Calculated properties

Task: estimate the RPBE result for VNbS4 (Cmmm).
Answer: average DOS within approximately ±0.2 eV of the Fermi level 0.658 states/eV per atom

Task: estimate the PET-OMat-S (machine-learned potential) result for GeSi5P7N (Pm) (remark: doubtful: the cell and its end members may not have kept one structure).
Answer: formation energy referenced to the Pm phases of GeSi$_5$N$_8$ and GeSi$_5$P$_8$ -109.9 meV per atom

Task: estimate the DFT (PBE) result for the (110) surface of HfTiN2 (P4/mmm) (4.4 Å film).
Answer: average DOS within approximately ±0.2 eV of the Fermi level 0.521 states/eV per atom

When SnO2 (P42/mnm) is measured, the ionisation energy is 7.9 eV.
Q: What does HSE06@PBE give for the (0001) surface of SnO2 (P3121) (10.4 Å film)?
A: The ionisation energy is 8.74 eV.

Task: estimate the DFT (r2SCAN) result for the (010) face of zirconium titanium vanadium carbide (Zr$_3$Ti$_2$VC$_6$) (C2/m) (film thickness 4.8 Å).
Answer: work function φ 3.49 eV

Q: What does PET-OMat-S (machine-learned potential) give for Nb3CN2 (Immm)?
A: The wavenumber of the lowest-lying optical phonon at the Brillouin zone centre (negative if imaginary) is 128.0 cm-1.

Task: estimate the r2SCAN+D3(BJ) result for the rhombohedral Al$_4$C$_3$(11-20) surface (film thickness 6.7 Å).
Answer: E$_{vac}$ − E$_{CBM}$ 3.19 eV

Q: What does DFT (r2SCAN) give for Cu substituting for Mg (Cu_Mg) (next to 2 As and 3 Br) in Mg₄AsBr₃Cl₂ (P-62m, #189) (with 25% copper) (remark: doubtful)?
A: The M$_{tot}$ per cell is 0.200 μ_B and the maximum local spin moment is 0.058 μ_B.

Q: What does DFT (LDA) give for HfZrCl8 (P2) (remark: doubtful: it includes the strain energy of another functional's geometry)?
A: The formation enthalpy is -2.03 eV/atom.

Q: What does r2SCAN+rVV10 give for the (110) face of MnFeNi intermetallic (I4mm) (film thickness 6.9 Å) (remark: not the ground state; doubtful: it includes the strain energy of another functional's geometry)?
A: The surface energy γ is 2.26 J/m^2.

Q: What does PW91 give for the InGaPAs(11-20) surface (R3m) (film thickness 8.1 Å)?
A: The surface energy γ is 0.48 J/m^2.

When bulk PtSb (B8_1, P63/mmc) is measured, the band gap is 0 eV (a metal, no gap).
Q: What does WC give for the NiAs-type PtSb(10-10) surface (P6$_3$/mmc) (film thickness 3.7 Å)?
A: The calculated E$_g$ is 0.00 eV.

Task: estimate the HSE06@PBE result for lutetium niobium oxide (LuNbO$_4$) (P2/c).
Answer: calculated largest E$_g$ near the Fermi energy 5.470 eV and calculated energy gap between occupied and unoccupied states 5.470 eV

Q: What does DFT (PBE) give for ordered Sc$_{0.6}$Al$_{0.4}$N (Immm)?
A: The mean atomic volume is 10.4 A^3/atom.

Task: estimate the PBE+D3(BJ) result for WMo$_2$S$_3$Se$_3$ (Cm).
Answer: formation enthalpy -0.82 eV/atom

Task: estimate the PBE+D3(BJ) result for an atomically thin sheet of cadmium tin sulfide (CdSnS$_3$) (R3m) (N = 2 layers) (remark: doubtful).
Answer: work function φ 6.65 eV